Task: estimate the r2SCAN with HSE06 band edges result for MgPd on a GaN(0001) substrate (remark: this method failed its lab check).
Answer: Ec − EF at the interface 1.16 eV and EF − Ev at the interface 1.99 eV

Task: estimate the r2SCAN+rVV10 with HSE06 band edges result for Pd₂₀Te₇(01-12)/orthorhombic perovskite BaTiO₃(100) (remark: this method failed a lab check: a barrier's change between two metals on one substrate).
Answer: Ec − EF at the interface 0.50 eV and EF − Ev at the interface 3.02 eV

Q: What does r2SCAN with HSE06 band edges give for CaSi on a 4H-SiC(000-1) substrate (remark: this method failed its lab check)?
A: The Ec − EF at the interface is 2.36 eV and the EF − Ev at the interface is 0.77 eV.

Q: What does HSE give for PtSi(110)//Si₀.₅Ge₀.₅(111) interface, N on Ge/Si site (impurity sheet density 1.25×10¹⁴ cm⁻²) (remark: another sort of site lies lower; the Fermi level reaches a band edge; an idealized interface; the same calculation in r2SCAN failed its lab check)?
A: The Schottky barrier height for electrons, φBn is 0.97 eV and the valence-band Schottky barrier is -0.05 eV.

Task: estimate the r2SCAN with HSE06 band edges result for Zr₂Ga on a SiGe(001) substrate (remark: this method failed its lab check).
Answer: Ec − EF at the interface 0.38 eV and EF − Ev at the interface 0.65 eV

Task: estimate the r2SCAN+rVV10 with HSE06 band edges result for Bi(0001) bonded to AlN(11−20) (wurtzite structure).
Answer: Ec − EF at the interface 3.53 eV

Q: What does r2SCAN+rVV10 with HSE06 band edges give for P63/mmc CrSb(10-10) on P-3m1 Ba3MgNb2O9(11-20) (remark: this method failed a lab check: a barrier's change between two metals on one substrate)?
A: The Ec − EF at the interface is 0.22 eV and the EF − Ev at the interface is 4.04 eV.

Task: estimate the r2SCAN+rVV10 with HSE06 band edges result for hexagonal C(0001)/TeO₂(100) (remark: this method failed a lab check: a barrier's change between two metals on one substrate).
Answer: Ec − EF at the interface 1.96 eV and EF − Ev at the interface 2.17 eV

Q: What does r2SCAN with HSE06 band edges give for Hf₂Ni on an O-terminated diamond(001) substrate (remark: this method failed its lab check)?
A: The Ec − EF at the interface is 2.77 eV and the EF − Ev at the interface is 2.53 eV.

Q: What does r2SCAN+rVV10 with HSE06 band edges give for MoP(10-10)/CaTa₄O₁₁(10-12) (remark: this method failed a lab check: a barrier's change between two metals on one substrate)?
A: The Ec − EF at the interface is 1.53 eV and the EF − Ev at the interface is 3.42 eV.

Q: What does r2SCAN+rVV10 with HSE06 band edges give for Cu₃Sn(100)/WSe₂(0001) (remark: this method failed a lab check: a barrier's change between two metals on one substrate)?
A: The Ec − EF at the interface is 0.48 eV and the EF − Ev at the interface is 0.93 eV.

Q: What does r2SCAN with HSE06 band edges give for YGa on a Si(111) substrate (remark: this method failed its lab check)?
A: The Ec − EF at the interface is 0.37 eV and the EF − Ev at the interface is 0.74 eV.

Task: estimate the r2SCAN with HSE06 band edges result for PtPb₄ on a 3C-SiC(001) substrate (remark: this method failed its lab check).
Answer: Ec − EF at the interface 0.49 eV and EF − Ev at the interface 1.73 eV

Q: What does r2SCAN with HSE06 band edges give for ZrNi₂Si₂ on a Si(111) substrate (remark: this method failed its lab check)?
A: The Ec − EF at the interface is 0.49 eV and the EF − Ev at the interface is 0.63 eV.

Q: What does r2SCAN with hybrid band edges give for amorphous ZrO2 on Ga2AsP (remark: a learned potential made the glass; this method failed its lab check)?
A: The electron tunneling barrier is 1.178 eV and the hole tunneling barrier is 2.454 eV.

Q: What does r2SCAN+rVV10 with HSE06 band edges give for Pm-3m RuAl(100) on P42/mnm ZnSb2O6(100) (remark: this method failed a lab check: a barrier's change between two metals on one substrate)?
A: The Ec − EF at the interface is -0.22 eV and the EF − Ev at the interface is 3.03 eV.

Task: estimate the r2SCAN with HSE06 band edges result for V₃Pt on a c-BN(001) substrate (remark: this method failed its lab check).
Answer: Ec − EF at the interface 3.39 eV and EF − Ev at the interface 2.39 eV

Task: estimate the r2SCAN with HSE06 band edges result for ScSe on 6H-SiC(000-1) (remark: this method failed its lab check).
Answer: Ec − EF at the interface 1.44 eV and EF − Ev at the interface 1.46 eV

Q: What does r2SCAN+rVV10 with HSE06 band edges give for Re(0001)/rhombohedral GeTe(11-20) (remark: this method failed a lab check: a barrier's change between two metals on one substrate)?
A: The Ec − EF at the interface is 0.38 eV.

Task: estimate the r2SCAN+rVV10 with HSE06 band edges result for Pm-3m NbIr3(100) on I-4 Cu2ZnGeTe4(001) (remark: this method failed a lab check: a barrier's change between two metals on one substrate).
Answer: Ec − EF at the interface 0.06 eV and EF − Ev at the interface 0.33 eV

Q: What does r2SCAN with HSE06 band edges give for Zr6FeAl2 on 6H-SiC(0001) (remark: this method failed its lab check)?
A: The Ec − EF at the interface is 0.73 eV and the EF − Ev at the interface is 2.18 eV.

Task: estimate the r2SCAN+rVV10 with HSE06 band edges result for Bi₄Se₃(0001)/BaPdS₂(110) (remark: this method failed a lab check: a barrier's change between two metals on one substrate).
Answer: Ec − EF at the interface 0.51 eV and EF − Ev at the interface 0.70 eV

Q: What does r2SCAN with HSE06 band edges give for Sc5Pb3 on AlGaN2(0001) (remark: this method failed its lab check)?
A: The Ec − EF at the interface is 1.92 eV and the EF − Ev at the interface is 2.26 eV.

Task: estimate the r2SCAN with HSE06 band edges result for Bi on a c-BN(001) substrate (remark: this method failed its lab check).
Answer: Ec − EF at the interface 3.03 eV and EF − Ev at the interface 2.75 eV